First-principles data

GGA-PBEsol gives the band of the bend of OH bonded to Si (mixed with the Si-O stretch of OH bonded to Si; motion of the slab's own bonds; 4 modes per cell) at the reacting site before the step O-H* + SiMe2(NMe2)2 → O-SiMe(NMe2)2* + CH4 on α-cristobalite SiO2(101) with 4.9 single silanols per nm² (1.6 nm² cell) (remark: such values missed their lab check in r2SCAN+rVV10) a harmonic wavenumber (intensity-weighted mean) of 969 cm-1.
HSE06 at r2SCAN's lattice gives Nb on Zr's site next to Si on Zr's site in monoclinic ZrO2 (P21/c) (charge -1, C1 symmetry, local vibrational mode: the 2nd highest of 2, mainly a stretch of O-Si) (remark: its lab check passed, but had no case like this) a harmonic wavenumber of 869 cm-1.
RPBE at r2SCAN's lattice predicts that Si on Hf's site in monoclinic HfO2 (P21/c) (charge -1, C1 symmetry, local vibrational mode: the highest of 2, mainly a stretch of O-Si) (remark: its lab check passed, but had no case like this) has a harmonic wavenumber of 836 cm-1.
r²SCAN predicts that the Sn-N pair (Sn<sub>Si</sub>–N<sub>i</sub>) in diamond cubic elemental silicon (charge 0, Cs symmetry, local vibrational mode: the 2nd highest of 3) has a harmonic wavenumber of 789 cm-1, a harmonic wavenumber (64-site cell, one k-point) of 780 cm-1, a harmonic wavenumber (¹⁵N in place of ¹⁴N at the defect's N) of 770 cm-1 and a harmonic wavenumber (³⁰Si in place of ²⁸Si at a Si 1.73 Å from the defect's N) of 785 cm-1.
GGA-PBEsol predicts that the band of the torsion of OH bonded to Ge (one mode per cell) at the reacting site after the step O-H* + HfCl4 → O-HfCl3* + HCl on Ge(100)-(2×1), with one OH and one H on each dimer, and every OH on the same side of the row (1.3 nm² cell) (remark: the product may have lower forms) has a harmonic wavenumber of 520 cm-1.
r2SCAN+rVV10 gives the band of the antisymmetric N-C stretch of CH3 bonded to N (mixed with the skeletal bend at Si bonded to C and three N; 2 modes per cell) at the reacting site after the step N-H* + SiMe2(NMe2)2 → N-SiMe(NMe2)2* + CH4 on (0001) face of beta-Si<sub>3</sub>N<sub>4</sub> carrying 6.0 NH<sub>2</sub> sites and 6.0 NH sites per nm² (cell covering 1.5 square nanometres) (remark: such values missed their lab check in r2SCAN+rVV10; the product may have lower forms) a harmonic wavenumber (intensity-weighted mean) of 1191 cm-1 and a harmonic wavenumber with D in place of H of 1180 cm-1.
rev-vdW-DF2 predicts that the band of the Hf-Cl stretch of Cl bonded to Hf (the lower in wavenumber of 2 such; 2 modes per cell) at the reacting site after the step HfCl4 → HfCl3* + Cl* on bare GaAs(110) (cell covering 1.4 square nanometres) (remark: the product may have lower forms) has a harmonic wavenumber (intensity-weighted mean) of 355 cm-1.
r²SCAN gives the C-vacancy pair (C<sub>O</sub>–V<sub>O</sub>) in β-gallia (C2/m, monoclinic) (charge -2, at a 4-fold site of O and a 3-fold site of O, C1 symmetry, local vibrational mode: the only one, mainly a stretch of Ga-C) (remark: its lab check passed, but had no case like this) a harmonic wavenumber of 935 cm-1 and a harmonic wavenumber (¹³C in place of ¹²C at the defect's C) of 903 cm-1.